Computed values

crystal & case & functional & remark & energy penalty for substitutional occupancy by Ge relative to its most stable state there [eV] & excess energy of the Ge_Ir–V_Ir defect complex over the most favorable Ge state there [eV] \\
\hline
Ge diffusion along the coincidence interface between Ir (111) and the O-terminated (0001) face of α-quartz SiO2 & commensurate 13:4 interface supercell, rotated 13.9°, SiO2 strained -0.4%/-0.4% & DFT (r2SCAN) & this method missed its lab check; an idealized interface & 0.36 & 0.39 \\